First-principles data

freestanding (-111)-oriented monoclinic HfO2 (P21/c) thin film with a thickness of 5 cation layers, 4 O replaced by 2 F apiece on each surface per 44 Å² cell; r2SCAN+rVV10 (remark: not checked against measurements); mean bond length of O bound to 3 cations (at the surface): 2.06 Å; mean Bader charge of O bound to 3 cations (at the surface): -1.25 e; mean bond length of O bound to 4 cations (at the surface): 2.19 Å; mean Bader charge of O bound to 4 cations (at the surface): -1.32 e